Computed values

HSE06 gives Cs2ZnRu(CN)6 (Fm-3m) a clamped-ion dielectric permittivity ε(∞) of 2.84, a n of 1.69, a birefringence of 0.000, a normal-incidence reflectivity from ε_∞ of 0.065 and an optical polarizability of 27.1 Å³ per formula unit. r2SCAN + spin-orbit coupling gives free holes in CuLiO (I4/mmm) (remark: The undoped crystal's own electrons and holes change the coefficient by 10 μV/K or more up to 10¹⁸ per cm³ at 900 K, and the second set's often at heavier doping and lower temperature too. Those values hang on the gap, and on giving electrons and holes the same relaxation time. r2SCAN usually makes a gap too narrow. HSE06 gives these bands a gap of 2.29 eV) a 300 K Seebeck coefficient when doped to 1e+18 carriers per cubic centimeter of 629 uV/K, a 300 K Seebeck coefficient when doped to 1e+19 carriers per cubic centimeter of 431 uV/K, a 300 K Seebeck coefficient when doped to 1e+20 carriers per cubic centimeter of 239 uV/K and a 300 K Seebeck coefficient when doped to 1e+21 carriers per cubic centimeter of 86 uV/K. HSE06 + spin-orbit coupling gives electron carriers in PdP2O6 (C2/c) a 900 K Seebeck coefficient when doped to 1e+18 carriers per cubic centimeter of -796 uV/K, a 900 K Seebeck coefficient when doped to 1e+19 carriers per cubic centimeter of -597 uV/K, a 900 K Seebeck coefficient when doped to 1e+20 carriers per cubic centimeter of -399 uV/K and a 900 K Seebeck coefficient when doped to 1e+21 carriers per cubic centimeter of -199 uV/K. r2SCAN gives half-Heusler RuVSb a root-mean-square displacement of V along one axis at 0 K of 0.041 angstrom, a root-mean-square displacement of Ru along one axis at 0 K of 0.033 angstrom and a root-mean-square displacement of Sb along one axis at 0 K of 0.033 angstrom.